Computed values

| Crystal | Symmetry | System | Functional | Result |
|---|---|---|---|---|
| Ba2 Hg1 Mn1 S4 | P4/mmm | no spin | PBE | density of states within about 0.4 eV of the Fermi level 0.730 states/eV per atom; energy relative to the ferromagnetic start 1426 meV per Mn atom |
| Be12 Ta1 | I4/mmm | +4.5% biaxial strain in the (100) plane, other dimensions held | PBEsol | density of states within about 0.4 eV of the Fermi level 0.201 states/eV per atom; mean in-plane stress, positive in tension 13.89 GPa |